Q: What does transition-state theory on HSE06-D3(BJ)//r2SCAN+rVV10 with a ωB97M-V cluster correction give for the etch step (*C)3Si• + CHF3(g) → (*C)3SiF + CHF2(g) (the dangling bond taking F from CHF3) on 4H-SiC(0001):H (1 H per top Si) (0.98 nm² cell) (remark: r2SCAN+rVV10 missed its lab check on barriers; on the hexagonally stacked one of this polytype's two terraces; semilocal DFT tends to lower or remove radicals' barriers)?
A: The log10 of the reaction rate per free site in s⁻¹ from the gas phase at 1 Torr and 25 °C is -15.9, the log10 of the reaction rate per free site in s⁻¹ from the gas phase at 1 Torr and 250 °C is -7.8, the log10 of the reaction rate per free site in s⁻¹ from the gas phase at 1 Torr and 600 °C is -3.3 and the common logarithm of the rate coefficient in s⁻¹ for crossing the barrier from the adsorbed state at 25 °C is -7.3.

Task: estimate the rev-vdW-DF2//r2SCAN+rVV10 result for the reaction Cu* + Cl* + Hdmae(g) → Cu(dmae)* + HCl(g) (dmae = 2-dimethylaminoethoxide) at a top Cu atom (originally bonded to 4 Cl) on CuCl2(001) (1.67 nm² cell) (remark: not checked against measurements; a lower magnetic state may exist; its electronic state is in doubt).
Answer: reaction energy of the ligand's uptake 0.10 eV

Task: estimate the LAK on r2SCAN geometries result for ZnSe (F-43m) with Cl on 6.25% of the Se sites (1.4×10²¹ cm⁻³) (periodic array of neutral dopants, at the undoped r2SCAN lattice, no spin-orbit coupling) (remark: the same calculation in HSE06 missed its lab check; the sampled k-points may miss some valleys).
Answer: upward shift of the absorption onset energy (pristine host, same electron density, uniform neutralising background) 1.370 eV, electron optical mass in the jellium-doped pure host at equal carrier density 0.412 m₀ and unscreened plasma frequency of the undoped host with the same number of electrons in a jellium background 2.14 eV

Task: estimate the r²SCAN result for an In atom (bonded to 5 O; 2.92 Å from the defect) at an O vacancy holding two H (charge 0; as two H on metals; the missing O was bonded to 3 In; nearest metals In at 1.8 Å, In at 2.2 Å, In at 2.3 Å, In at 3.1 Å and In at 3.3 Å) in amorphous indium zinc oxide with an atomic In:Zn ratio of 5:1 (remark: such values missed their lab check, which had only other elements; a learned potential made the glass; includes a lasting rearrangement of the glass).
Answer: ¹¹⁵In NMR quadrupolar coupling parameter C_Q -252 MHz and quadrupole asymmetry parameter η 0.71

Q: What does r²SCAN give for a F-on-O substitution neighboring an Al-on-Zr substitution in ordered Hf₀.₅Zr₀.₅O₂ (space group Pc) (polar orthorhombic phase, Hf and Zr in alternate (001) planes, charge -2, on the O site with 2 Zr at 2.04 to 2.16 Å and 1 Hf at 2.13 Å) (remark: such values missed their lab check)?
A: The initial-state shift in O 1s core-electron binding energy (ΔCEBE) from its perfect-crystal value, for a single atom 3.3 Å from the defect center is -0.45 eV, the initial-state shift in O 1s core-electron binding energy (ΔCEBE) from its perfect-crystal value, for a single atom 3.4 Å from the defect center is -0.20 eV, the initial-state shift in O 1s core-electron binding energy (ΔCEBE) from its perfect-crystal value, for a single atom 3.6 Å from the defect center is -0.21 eV and the initial-state shift in O 1s core-electron binding energy (ΔCEBE) from its perfect-crystal value, for a single atom 3.7 Å from the defect center is -0.06 eV.

Q: What does r2SCAN ΔSCF on r2SCAN+rVV10 geometries give for an O atom (in C3H7O; bonded to C, and to Hf of the surface) of the adsorbed product of the step Ti(OiPr)4 → Ti(OiPr)3* + OiPr* on bare monoclinic-phase HfO₂ (1̄11) substrate (coverage 0.76 per nm²) (remark: its lab check passed, but had no case like this; the product may have lower forms)?
A: The O 1s binding energy (referenced to the vacuum level of the adsorbate-free surface, calibrated to one measured line) is 535.37 eV, the E_B(O 1s) − E_B(substrate O 1s) is -0.12 eV, the O 1s initial-state shift vs. the substrate line is -0.71 eV and the final-state term of ΔE_B(O 1s) relative to the substrate peak is 0.59 eV.

Q: What does r2SCAN+rVV10 give for the reaction Ge-Se + H2 → Ge-H + H-Se of one molecule with one Ge-Se bond in GeSe glass (at one 2.48 Å bond picked for a low transition state, with the attacked Ge bonded to 2 Se and 2 Ge, and the leaving Se to 2 Ge at an angle of 86° to the bond) (remark: this method missed its lab check on reaction energies; a learned potential made the glass; other bonds change too)?
A: The Gibbs free energy of reaction at 25 °C with each gas at 1 bar is 0.79 eV, the Gibbs free energy of reaction at 400 °C with each gas at 1 bar is 1.24 eV and the Gibbs free energy of reaction at 900 °C with each gas at 1 bar is 1.83 eV.

Task: estimate the rev-vdW-DF2 result for CH₃OH(ads) → CH₃O(ads) + H(ads) on Mo(321) at a CH₂CHCH₂ precoverage of 2.7 nm⁻² (1.11 nm² cell) (remark: this method missed its lab check on clean surfaces' barriers; any barrier to entering the layer is left out).
Answer: transition-state level on the energy profile, with the gas-phase reactant as zero -0.56 eV

Q: What does r²SCAN give for Al3Sc (space group Pm-3m) (L12 structure, under a constant hydrostatic pressure of 8 GPa, in tension along [100], other stresses relaxed, stress and strain counted from the hydrostatic state) (remark: past the first instability in r2SCAN)?
A: The transverse strain along [010] at 17.5% tensile strain is -2.8 %, the transverse strain along [010] at 20% tensile strain is -3.1 %, the transverse strain along [010] at 22.5% tensile strain is -3.3 %, the transverse strain along [010] at 25% tensile strain is -3.5 %, the transverse strain along [010] at 27.5% tensile strain is -3.8 % and the transverse strain along [010] at 30% tensile strain is -4.1 %.

Q: What does r²SCAN give for an O atom (bonded to 3 Ga and 1 Zn; 3.83 Å from the defect) at interstitial H (charge +1; as a hydroxyl; nearest metals Ga at 2.5 Å, Ga at 2.6 Å, Ga at 3.1 Å, Ga at 3.4 Å and Ga at 3.5 Å) in amorphous Ga-Zn oxide (Ga:Zn = 5:1) (remark: not checked against measurements; a learned potential made the glass; without the cell's charged background, about 0.2 eV higher per unit of positive charge; with the core hole its sign may differ)?
A: The initial-state O 1s core-level shift (CLS) from the mean O binding energy in the defect-free film is 0.56 eV and the ΔE_B(O 1s, initial state) with respect to the same site in the defect-free cell is 0.30 eV.

Q: What does HSE06 on r2SCAN geometries give for an O atom (bonded to 2 In and 1 Zn; 3.72 Å from the defect) at an O vacancy holding one H (charge +1; as H on metal; the missing O was bonded to 4 In; nearest metals In at 2.1 Å, In at 2.3 Å, In at 2.5 Å, In at 2.6 Å and Ga at 3.3 Å) in amorphous In-Ga-Zn-O (In:Ga:Zn = 4:1:1) (remark: such values missed their lab check; a learned potential made the glass)?
A: The ¹⁷O QCC (C_Q) is 3.94 MHz.

Task: estimate the LDA on PBEsol geometries result for Al lattice sites left vacant at random in RuAl (space group Pm3̄m) (2.8 per 100 lattice sites, or 6% of the Al sites, begun with parallel moments) (remark: relaxed without spin).
Answer: mean absolute local magnetic moment 0.00 μB and max. abs. site magnetic moment 0.01 μB

Task: estimate the PBEsol ΔSCF on HSE06 geometries result for an In atom (bonded to 5 O at 2.11 to 2.20 Å; 5.0 Å from the defect's centre; 2.9 Å into the amorphous InGaZn4O7 from the interface) at an O vacancy with added 2 H (charge +4; 2.0 Å into the amorphous InGaZn4O7 from the interface) in a stack of a-HfO₂-coated a-InGaZn₄O₇ (remark: atoms' shifts narrowly missed their lab check; one small model of the interface; includes a wider rearrangement of the stack; the passivant doesn't stay bonded at the defect).
Answer: In 3d binding energy shift with respect to the same atom without the defect 0.70 eV, In 3d ΔBE, initial-state part (with defect minus without, same atom) 0.74 eV and ΔE_B^final(In 3d), screening term only, vs. the same atom without the defect -0.04 eV

Task: estimate the optB88-vdW//rev-vdW-DF2 result for the reaction H2O2* → 2 OH* on Ir(111) precovered with 2.5 Me-amd per nm² (1.61 nm² cell, Me-amd: N,N'-dimethylacetamidinate) (remark: the same calculation in rev-vdW-DF2 missed its lab check on clean surfaces' barriers; any barrier to entering the layer is left out).
Answer: transition-state level on the energy profile, with the gas-phase reactant as zero -0.79 eV

Q: What does harmonic transition-state theory on rev-vdW-DF2 give for the reaction CH₂CCHNCH* → CH₂CCHN* + CH* on Al/Cu-terminated θ-CuAl₂(101) (remark: this method missed its lab check on barriers; the surface itself rearranges)?
A: The base-10 logarithm of the forward reaction rate constant in s⁻¹ at 200 °C is 1.1, the base-10 logarithm of the forward reaction rate constant in s⁻¹ at 300 °C is 3.3, the base-10 logarithm of the forward reaction rate constant in s⁻¹ at 400 °C is 4.8 and the common logarithm of the rate constant of the back reaction in s⁻¹ per site, at 300 °C and unit coverages is 0.2.

Task: estimate the r2SCAN+rVV10 result for a single Ag adatom at a triangular-microfacet step edge (B step) on the (0001) face of Zn.
Answer: first-neighbour Zn distance at the step foot 2.59 Å, Bader charge at the foot of the step -0.16 e and Hirshfeld spin moment, absolute value, at the step's foot 0.00 μB

Task: estimate the HSE06 result for an interstitial F atom neighboring a Nb-on-Zr substitution in baddeleyite (ZrO₂) (charge -2, spin 1, about C1 symmetry, nucleus: F with 3 Zr at 2.20 to 2.40 Å and 5 O at 2.30 to 2.53 Å, part of the defect, 3.28 Å from the atom with the most spin) (remark: in a test radical the isotropic part was over 25% off the all-electron value).
Answer: smallest-magnitude principal value of the ¹⁹F hyperfine tensor -0.66 MHz, principal value of A(¹⁹F) with the second-largest magnitude -1.46 MHz, principal value of A(¹⁹F) with the largest magnitude 7.07 MHz and core contribution to the ¹⁹F Fermi-contact hyperfine coupling -1.00 MHz

Q: What does PBE0-D3(BJ)/SMD//B3LYP-D4 give for the aqueous cleavage of the Si-Si bond of SiF-Si at a corner of a ten-atom cage cut from silicon and capped with H, as on a (111) face (a cluster model of silicon) by F⁻ with NH4⁺ (3 further explicit waters, etchant at 1 mol/L, its parts already together, associative path) (remark: this method missed its lab check)?
A: The Gibbs free energy of the product complex relative to the separated reactants at 25 °C is -36.4 kJ mol⁻¹.

Q: What does LAK on r2SCAN geometries give for an O atom (bonded to 2 In and 1 Ga; 2.94 Å from the defect) at an O vacancy holding one H (charge +1; as H on metal; the missing O was bonded to 4 In; nearest metals In at 2.1 Å, In at 2.1 Å, In at 2.4 Å, In at 2.5 Å and Ga at 3.4 Å) in amorphous indium gallium oxide with an atomic In:Ga ratio of 2:1 (remark: such values missed their lab check; a learned potential made the glass)?
A: The ¹⁷O QCC (C_Q) is 3.86 MHz.

Q: What does r2SCAN+rVV10 give for a Si dangling bond (Si_2O≡Si•) near the interface of the HfO₂/SiO₂ stack with Si(001) (model 2) (0.5 Å into the Si from interface 1, the upper (001) face of Si against SiO2, total charge 0, reaction: Si• + NH3 → Si-NH2 + H) (remark: one path at one site in one model; the bonds that change differ from those named; the released atom ends up bonded, not free; not checked against measurements)?
A: The barrier height for the reverse reaction is 1.42 eV.

Task: estimate the ωB97X-D3(BJ) result for the reactant complex of the gas-phase protolysis Rh(acac)(cod) + CH3CH(CH3)OH → Rh(CH3CH(CH3)O)(cod) + Hacac (singlet; Hacac: acetylacetone (enol), acac: acetylacetonate, cod: 1,5-cyclooctadiene).
Answer: hydrogen–oxygen distance for the bond that the reaction forms 1.96 Å and Mayer bond order of the H–O bond formed in the reaction 0.04

Q: What does PW6B95-D3(BJ)//ωB97X-D3(BJ) give for the gas-phase conversion of W(CH₃O)₂Br₃ to W(CH₃O)₃Br₂ via protonolysis by CH₃OH with release of HBr (remark: the same calculation in ωB97M-V missed its lab check on transition metals' reaction enthalpies; strong spin-orbit coupling is left out)?
A: The ΔH of reaction at 298 K is 17.4 kJ mol⁻¹.

Task: estimate the PBEsol on r2SCAN geometries result for one impact of a neutral 25 eV Br atom on dimerized Si(100) (2×1) with a single Br chemisorbed on every dimer atom (incident along the normal, aimed at a point 0.1 Å from the highest Si atom, on a line that passes 0.77 Å from Br 2.1 Å above the top and 0.10 Å from Si at the top, slab at 0 K) (remark: not checked against measurements; one trajectory, not a mean).
Answer: net reaction energy of the Br impact, relaxed slab with Br and all ejecta at rest, against the untouched slab and free projectile 3.09 eV

Q: What does optB86b-vdW on r2SCAN geometries give for cadmium impurity atoms dissolved in WC (space group P6̄m2) (rich limits set by the pure elements or spontaneous vacancies, ignoring other compounds) (remark: the same calculation in r2SCAN missed its lab check)?
A: The equilibrium E_a for W-vacancy-assisted diffusion from the ground-state site, W-rich is 9.71 eV and the equilibrium activation energy Q for diffusion via W vacancies in the C-rich limit, measured from its lowest-energy site is 9.22 eV.